Computed values

Nb₂NiS₆ (C2/m, no. 12)
functional: r2SCAN+rVV10
shear modulus: 26.7 GPa
Young's modulus: 67.1 GPa
Poisson ratio: 0.26
density: 4.25 g/cm³
hydrostatic bulk modulus: 33.4 GPa
universal anisotropy index: 4.7

Ru₃S₈ (R3̄, no. 148)
functional: HSE06
computed band gap: 0.0 eV

TiTaGe₂As₂ (P4mm, no. 99)
functional: r2SCAN
field gradient Vzz (Ti): -1.89 ×10²¹ V/m²
field gradient's asymmetry (Ti): 0.00
quadrupole coupling size (Ti): 11.3 MHz
highest NQR line (Ti): 2.42 MHz
field gradient Vzz (Ta): -13.7 ×10²¹ V/m²
field gradient's asymmetry (Ta): 0.00

Rb₃Pr₂PmO₆ (C2/m, no. 12)
functional: r2SCAN shifted to the HSE06 gap
refractive index at long wavelengths: 1.86
electronic permittivity: 3.45
refractive index at 589 nm: 1.89
birefringence at long wavelengths: 0.083
birefringence at 589 nm: 0.090
Abbe number: 35